At the PBEsol ΔSCF on r2SCAN+rVV10 geometries level, a surface Ru atom (bonded to 6 Al and 4 Ru, and to C and Al of the adsorbate; 0.2 Å above the adsorbate-free surface's top heavy atom; one of 2 alike) beside intact adsorbed AlMe3 on clean RuAl(110) surface (adsorption density 1.00 nm⁻²) (remark: its lab check passed, but had no case like this; its calibration, in a metal, may not carry over) shows a Ru 3d5/2 binding energy (referenced to the Fermi level, calibrated to one measured line) of 278.90 eV. At the RPBE ΔSCF on r2SCAN+rVV10 geometries level, a surface Ru atom (bonded to 9 Ru, and to Ta of the adsorbate; 0.1 Å below the adsorbate-free surface's top heavy atom) beside intact adsorbed TaCl5 on clean Ru(0001) surface (adsorption density 0.99 nm⁻²) (remark: its lab check passed, but had no case like this) shows a Ru 3d5/2 binding energy (referenced to the Fermi level, calibrated to one measured line) of 279.62 eV and a Ru 3d5/2 relative binding energy (substrate line set to zero) of -0.38 eV.